1. Au3BiNa2RbSb (space group R3m): HSE a 5.979 Å, c-axis length 21.92 Å, density 7.728 g/cm³, average nearest-neighbor distance 2.996 Å
2. CH6F6N3As (space group R-3m), at 1.5 GPa: r²SCAN+D3(BJ) a 8.212 Å, c-axis length 15.36 Å, density 2.766 g/cm³, relative volume change -6.586 %
3. RuScZn5 (space group P4/mmm), biaxially strained by -1.2% in the (001) plane: r²SCAN a 4.287 Å, c-axis length 6.273 Å, density 6.812 g/cm³, average nearest-neighbor distance 2.599 Å, minimum first-shell distance around Sc 2.818 Å, first-shell Sc bond distance (max.) 3.136 Å
4. C20H14N4 (space group P-1), at 3 GPa: HSE06+D3 a 5.421 Å, cell length b 7.515 Å, c-axis length 8.236 Å, density 1.619 g/cm³, average nearest-neighbor distance 1.155 Å, minimum first-shell distance around C 1.074 Å
5. Al5Ni2RhRu2 (space group R-3m): r²SCAN a 4.151 Å, c-axis length 25.46 Å, density 7.309 g/cm³, average nearest-neighbor distance 2.507 Å
6. Fe2Ni7 (space group P-31m): GGA-PBEsol a 4.269 Å, c-axis length 6.023 Å, density 9.128 g/cm³, average nearest-neighbor distance 2.451 Å
7. Al4GeO10Zr (space group Amm2): r²SCAN a 9.906 Å, cell length b 3.588 Å, c-axis length 9.447 Å, density 4.270 g/cm³, average nearest-neighbor distance 1.853 Å
8. SiSn (space group I-4), biaxially strained by -0.8% in the (001) plane: HSE a 9.371 Å, c-axis length 6.024 Å, density 4.608 g/cm³, average nearest-neighbor distance 2.503 Å, minimum first-shell distance around Sn 2.591 Å, first-shell Sn bond distance (max.) 2.776 Å
9. LaMnNP (space group P4/nmm), biaxially strained by +1.5% in the (001) plane: GGA-PBEsol a 3.822 Å, c-axis length 8.063 Å, density 6.732 g/cm³, average nearest-neighbor distance 2.041 Å, minimum first-shell distance around La 2.462 Å, first-shell La bond distance (max.) 2.712 Å
10. SSb4SeTe4 (space group R3m): r²SCAN+rVV10 a 4.183 Å, c-axis length 60.05 Å, density 6.070 g/cm³, average nearest-neighbor distance 2.956 Å
11. Co2Mo3NiSi3 (space group P3m1), uniaxially strained by -1% along [1-100]: r²SCAN a 3.773 Å, c-axis length 10.21 Å, density 7.178 g/cm³, average nearest-neighbor distance 2.333 Å, minimum first-shell distance around Si 2.256 Å, first-shell Si bond distance (max.) 2.825 Å
12. CoGe2Ir3 (space group P-6m2), at 6 GPa: r²SCAN a 4.133 Å, c-axis length 5.437 Å, density 16.12 g/cm³, average nearest-neighbor distance 2.465 Å, minimum first-shell distance around Ge 2.386 Å, first-shell Ge bond distance (max.) 2.386 Å